DFT results

LDA gives Ag2ScAlO4 in P2/m (3 + 3 superlattice) a directionally averaged hole effective mass (harmonic mean) of 1.468 m_e.

r2SCAN+rVV10 predicts that triclinic Sn2SeS in P-1, triclinic (2:2 superlattice) has a directionally averaged hole effective mass (harmonic mean) of 0.156 m_e.